Calculated properties

GW (G0W0 from HSE06) gives orthorhombic ZrSeTe in I212121 (under uniaxial strain of +0.5% in the [010] direction) a calculated smallest direct gap of 2.667 eV and a median energy of the optical transitions of 5.068 eV.

LDA gives delta-TiH2 in Fm-3m a lowest optical phonon at the zone centre (negative if imaginary) of 1184 cm⁻¹.

PBEsol gives orthorhombic In3GaP4 in Amm2 a volume of 24 Å³/atom.

r2SCAN predicts that layered LiCrO2 in R-3m (spins ferromagnetic) has a magnetic moment of 0.8 μB/atom.